TiBr4 on p(2×2)-O/Ir(111), 0.25 ML O in fcc hollows (molecularly adsorbed at 0.98 per nm²) was studied in rev-vdW-DF2 (remark: not checked against measurements; at best metastable, as a reacted form is lower in r2SCAN+rVV10; a bond of the surface opens), where its adsorption energy, negative when adsorption is favourable equals -2.67 eV.
Within PBE0-D3(BJ)/SMD//B3LYP-D4, the oxidation of GeH(SiH3)2–SiH3 (SiGe model cluster) at the Ge–Si bond by CH3COOOH(aq) (one-step oxidation pathway at c_etchant = 1 M, model with 3 additional explicit H₂O) (remark: this method missed its lab check; ωB97M-V's barriers for Ge and SiGe are far above those from measured etch rates) is found to have an activation free energy at 25 °C (largest rise from the reactants or any earlier minimum) of 99.7 kJ/mol and a lg(k/s⁻¹) per bond from Eyring theory at 25 °C and c(etchant) = 1 mol/L of -4.7.
a Pca2_1 HfO2 (111) slab in vacuum (2 cation layers) (4 adsorbed H2O per face in a 45 Å² cell, negative face given 1 H⁺ taken from the positive face, polar direction c) was studied in r2SCAN+rVV10 (remark: not checked against measurements), where its ⟨dM–O⟩ for μ_3-O at the positive polar surface equals 2.12 angstrom, its mean Bader charge qB of μ_3-O at the surface on the positive side of the polarization equals -1.31 e, its ⟨dM–O⟩ for μ_4-O at the positive polar surface equals 2.16 angstrom, its mean Bader charge qB of μ_4-O at the surface on the positive side of the polarization equals -1.33 e, its mean bond distance to the cation for 1-coordinate OH on the positively polarised face equals 2.10 angstrom and its average Bader charge qB of OH attached to 1 cation on the positively polarised face equals -0.68 e.
Within DFT-LDA, t-phase Hf0.5Zr0.5O2 (space group P42/nmc) with 12.5 cation% In and 12.5 cation% Ta (zero external stress, random alloy modelled by one Hf12Zr12In4Ta4O64 SQS) (remark: the same calculation in r2SCAN+rVV10 missed its lab check; the tetragonal cell is distorted, and is tetragonal only on average; linear only in small fields) is found to have a ⟨ε^S⟩, static relative permittivity of 46.9, an ε_min^S (static, smallest principal value) of 19.6, an intermediate principal static κ at fixed strain of 55.1 and an ε_max^S (static, largest principal value) of 66.0.
Within RPBE//rev-vdW-DF2, CH3C(C)CH2 on Ru(0001) (remark: the same calculation in rev-vdW-DF2 missed its lab check) is found to have a reaction energy of formation from gaseous CH4 and gaseous H2 of 4.05 eV.
An N atom (in C2H6N; bonded to 2 C, and to Al of the surface) of reacted SiMe2(NMe2)2 (split into C4H12NSi (on Al and O) and C2H6N (on Al)) on bare (0001) surface of α-Al2O3 (at a coverage of 0.73/nm²) was studied in r2SCAN on r2SCAN+rVV10 geometries (remark: other products may be lower), where its Bader charge on N in the ground state equals -1.48 e, its final-state Bader charge of N, including the core-hole charge equals -1.30 e and its change in adsorbate Bader electron population from the ground state to the core-hole state (overestimates electron transfer) equals 0.13.
Within optB86b-vdW on r2SCAN geometries, migration of the cobalt interstitial in molybdenum monocarbide (P-6m2) is found to have a μ(Co) at the transition state of 0.0 μ_B.
a T-phase (P42/nmc) Hf0.5Zr0.5O2 (101) film with 6 layers of metal ions and vacuum on both sides (indexed on a 3.6 × 3.6 × 5.2 Å cell, Hf and Zr in alternate planes, bare, doped with 2 La for Hf and 1 O vacancy per 45 Å² cell, dopants in the middle layers) was studied in r2SCAN+rVV10 (remark: not checked against measurements; includes the doped film's leaving its phase; the k-mesh can miss a band edge), where its ionisation potential referenced to the higher of the two faces' vacuum levels equals 6.97 eV, its ionization potential (IP) at the face with the lower vacuum level equals 6.47 eV, its electron affinity referenced to the higher of the slab's two vacuum levels equals 2.91 eV, its χ (surface with lower E_vac) equals 2.41 eV and its theoretical VBM–CBM gap (counting any surface states) equals 4.06 eV.
gaseous Sn(NEtMe)2 (name: bis(ethylmethylamido)tin) was studied in ωB97M-V without VV10//ωB97X-D3(BJ) (remark: not checked against measurements), where its isotropic static electronic polarizability equals 21.1 Å³.
SiH2(NEt2)2 adsorbed on a free monolayer of MoS2, with one top S in 16 missing (coverage 0.72 per nm², intact) was studied in RPBE-D3//r2SCAN+rVV10 (remark: not checked against measurements; the gap nearly closes, so it's sensitive to the cell and method), where its adsorption energy, negative when adsorption is favourable equals -0.83 eV.
the second transition state in the aqueous cleavage of the Si-N bond of Si(OH)2-NH in the ring Si(OH)2NH(SiH2NH)2 (a cluster model of silicon nitride) by HF with H3O⁺ (3 further explicit waters, etchant at 1 mol/L, its parts already together, associative path; at this point: H transfer) was studied in B3LYP-D4/C-PCM, where its interatomic distance r(Si-N) for the bond to the departing group equals 1.983 angstrom and its imaginary frequency (absolute value) equals 847 cm^-1.
Within RPBE-D3//r2SCAN+rVV10, B2H6 on the pristine bixbyite Y2O3 (111) surface (molecularly adsorbed at 0.52 per nm²) (remark: not checked against measurements; at best metastable, as a reacted form is lower in r2SCAN+rVV10) is found to have an adsorption energy, negative when adsorption is favourable of -0.58 eV.
Within transition-state theory with Eckart tunneling on ωB97M-V//ωB97X-D3(BJ), the gas-phase reaction SiCl(CH3)3 + SiH3OSiOSiH3 → Si(CH3)3(SiCl(OSiH3)2) (second reactant: a molecular model of a twofold Si, which is a silylene; surface modeled: silica) (remark: not checked against measurements) is found to have a log10 of the ratio of reaction rate to collision rate at 100 °C in the high-pressure limit of -15.5, a log10 of the ratio of reaction rate to collision rate at 200 °C in the high-pressure limit of -13.6, a log10 of the ratio of reaction rate to collision rate at 300 °C in the high-pressure limit of -12.3 and a log10 of the ratio of reaction rate to collision rate at 400 °C in the high-pressure limit of -11.4.
Within RPBE + transition-state theory with a kT/h prefactor, an As dangling bond with mixed Al/Ga/In back bonds (one of each) near the As-terminated In0.5Ga0.5As(001)/Al2O3 interface (1.0 Å into the In0.5Ga0.5As from interface 2, the lower As-terminated (001) face of In0.5Ga0.5As against Al2O3, total charge 0, reaction: As• + H2 → As-H + H) (remark: one path at one site in one model; the released atom ends up bonded, not free; no saddle lies above both ends; not checked against measurements) is found to have a decadic logarithm of the forward rate constant in 1/s, corrected for zero-point energy, at 125 °C of 3.5 and a decadic logarithm of the forward rate constant in 1/s, corrected for zero-point energy, at 400 °C of 7.6.
H3O⁺-mediated Si–C bond hydrolysis in SiF3–CH3 (low-k SiCOH cluster model) in aqueous solution (1 further explicit water, etchant at 1 mol/L, associative path) was studied in r2SCAN-D4/SMD//B3LYP-D4 (remark: this method missed its lab check; a structure keeps a stray imaginary mode; with so few waters the separated reactants lie too high, so the etchant seems too reactive), where its Gibbs free energy change from the separated reactants to the product complex at 25 °C equals -8.2 kJ/mol.
Within PBE0-D3(BJ)//ωB97X-D3(BJ), ReI(g) + e⁻ → Re(g) + I⁻(g) (remark: not checked against measurements; a ground state's spin is unsure) is found to have a thermochemical onset at 0 K of -0.66 eV.